compound; system; method; remark; average phonon-defect relaxation rate 1/τ at 2 THz, force-constant change only [ns⁻¹]; average phonon-defect relaxation rate 1/τ at 3 THz, force-constant change only [ns⁻¹]; average phonon-defect relaxation rate 1/τ at 4 THz, force-constant change only [ns⁻¹]; average phonon-defect relaxation rate 1/τ at 6 THz, force-constant change only [ns⁻¹]; average phonon-defect relaxation rate 1/τ at 8 THz, force-constant change only [ns⁻¹]; average phonon-defect relaxation rate 1/τ at 12 THz, force-constant change only [ns⁻¹]
4H-SiC; P substitutional on Si (PSi), 4H structure, k site of the Si sublattice, defect charge +1, 1e20 defects per cm³, phonon-carrier scattering excluded; r²SCAN + T-matrix and Boltzmann transport; "this method missed its lab check on dopants that give free carriers; the defect's scattering is probably a little low"; 0.0033; 0.018; 0.064; 0.49; 3.2; 9.5